First-principles data

formula & space group & theory & result \\
\hline
VFe$_{4}$Pt & F-43m & r²SCAN & volume-specific absorption cross-section σ$_{abs}$/V of a small sphere in H₂O (400–700 nm) 12 μm²/μm³; volume-specific absorption cross-section σ$_{abs}$/V of a small sphere in H₂O (700–1350 nm) 3.7 μm²/μm³ \\
Zr$_{2}$CuIn$_{3}$ & Cm & r²SCAN & unscreened Drude plasma frequency ħω_p 2.35 eV; lowest unscreened intraband plasma energy over electric-field directions 1.86 eV; first (lowest) plasmon energy 13.77 eV; α$_{s}$ (opaque sample) 48 %; fraction of daylight transmitted by a 10-nm-thick film 27 %; energy width ΔE of the hyperbolic window 0.00 eV \\